Ir$_2$BiSbP$_2$ (P2$_1$) | MS2 (remark: doubtful: it includes the strain energy of another functional's geometry) | enthalpy of mixing ΔH$_{mix}$ from the P21/c end members IrSbP and IrBiP: 8.887 meV atom⁻¹